{"compound": "beta-glycine (C2H5O2N)", "method": "r²SCAN+rVV10 shifted to the HSE06 gap", "index of refraction for b-polarized light (589 nm)": 1.53, "RI at 589 nm (6° from the c axis)": 1.62, "589 nm index of refraction with vibration direction approximately normal to (100)": 1.72}
{"compound": "trigonal NaRbTeBr6", "space_group": "P312", "method": "r²SCAN shifted to the HSE06 gap+SOC", "n∞": 2.05, "electronic dielectric constant": 4.22, "refractive index n (λ = 589 nm)": 2.24, "zero-frequency electronic birefringence Δn(0)": 0.002, "Δn(589 nm)": 0.015, "Abbe no.": 5.8}
{"compound": "orthorhombic Mn2CuBr6", "space_group": "Ibam", "method": "r²SCAN+U+rVV10", "maximum spin moment within an atomic sphere [μ_B]": 4.39, "relative energy of the lowest-lying non-altermagnetic spin structure (lowest altermagnet taken as zero) [meV per magnetic atom]": -41}
{"compound": "Ti4SnC2", "space_group": "R-3m", "method": "r²SCAN", "E_form [eV per atom]": -0.74}
{"compound": "tetragonal CoSrF4", "space_group": "I4/mcm", "method": "r²SCAN+U shifted to the HSE06 gap", "E_onset (direct absorption, α = 1/μm) [eV]": 5.85, "calculated blueshift of the absorption onset from the bandgap [eV]": 0.87, "E_onset (direct absorption, α = 10/μm) [eV]": 6.56, "α_dir(589 nm) [per μm]": 0.00, "theoretical maximum power conversion efficiency of a 0.5 μm thick solar cell from direct absorption [%]": 0.0}
{"compound": "C8H8ClN3S", "space_group": "P-1", "method": "r²SCAN+rVV10", "rigidity modulus [GPa]": 6.8, "Young's modulus [GPa]": 17.7, "Poisson ratio": 0.30, "ρ [g cm⁻³]": 1.57, "hydrostatic bulk modulus [GPa]": 12.0, "universal elastic anisotropy (AU)": 8.8}
{"compound": "Sc4S3", "space_group": "Cmmm", "method": "r²SCAN", "unscreened plasma energy of the conduction electrons [eV]": 2.92, "minimum unscreened ħω_p over polarizations [eV]": 2.56, "lowest bulk plasmon energy [eV]": 13.07, "localized surface plasmon resonance quality factor −ε1/ε2 at 633 nm": 0.52, "solar absorptivity of the opaque material [%]": 41, "VLT (10 nm film) [%]": 41}
{"compound": "orthorhombic Np2ScNaO8", "space_group": "Cmmm", "method": "r²SCAN+U", "mean atomic volume [Å^3/atom]": 13.3}
{"compound": "monoclinic Ag3Ni2La4", "space_group": "P2/m", "method": "r²SCAN", "interband contribution to ε2 at 0.5 eV": 80, "interband contribution to ε2 at 0.75 eV": 42, "interband contribution to ε2 at 1 eV": 35, "interband contribution to ε2 at 1.25 eV": 24, "interband contribution to ε2 at 1.5 eV": 22, "interband contribution to ε2 at 2 eV": 15}
{"compound": "orthorhombic Ga4Pt5Sr2", "space_group": "Fmmm", "method": "r²SCAN", "interband contribution to ε2 at 0.5 eV": 102, "interband contribution to ε2 at 0.75 eV": 60, "interband contribution to ε2 at 1 eV": 37, "interband contribution to ε2 at 1.25 eV": 24, "interband contribution to ε2 at 1.5 eV": 19, "interband contribution to ε2 at 2 eV": 11}
{"compound": "rock-salt YbS", "space_group": "Fm-3m", "method": "r²SCAN", "per-atom electron population of the occupied Yb(5d) states": 1.7, "per-atom electron population of the occupied Yb(4f) states": 13.8, "DOS-weighted average of E − EF over occupied Yb 4f states [eV]": -0.26, "per-atom electron population of the occupied S(3p) states": 4.6, "DOS-weighted average of E − EF over occupied S 3p states [eV]": -4.56}
{"compound": "monoclinic C8H10K4O13", "space_group": "C2", "method": "r²SCAN+rVV10", "electron effective mass mn* (density of states) [m_0]": 7.6, "conduction band effective density of states Nc at 300 K [cm⁻³]": 5.3e+20, "energy difference between the first and second conduction bands [eV]": 0.02, "hole effective mass [m_0]": 8.7, "density of states effective mass of holes [m_0]": 7.3, "effective valence band density of states (300 K) [cm⁻³]": 4.9e+20}
{"compound": "orthorhombic Cu2SrSi", "space_group": "Pmmn", "method": "HSE", "calculated band gap Eg [eV]": 0.00}
{"compound": "tetragonal Ni4Sr2GeP3", "space_group": "P-4m2", "method": "r²SCAN", "reflectance trough wavelength [nm]": 410, "reflectivity at the dip [%]": 25}
{"compound": "cubic CdAgSb", "space_group": "F-43m", "method": "HSE", "bandgap calculated with spin–orbit coupling (SOC) [eV]": 0.00}
{"compound": "monoclinic Y2TbCs3S6", "space_group": "C2/m", "method": "r²SCAN+rVV10 shifted to the HSE06 gap", "n∞": 2.17, "electronic dielectric constant": 4.70, "refractive index n (λ = 589 nm)": 2.27, "zero-frequency electronic birefringence Δn(0)": 0.052, "Δn(589 nm)": 0.065, "Abbe no.": 16}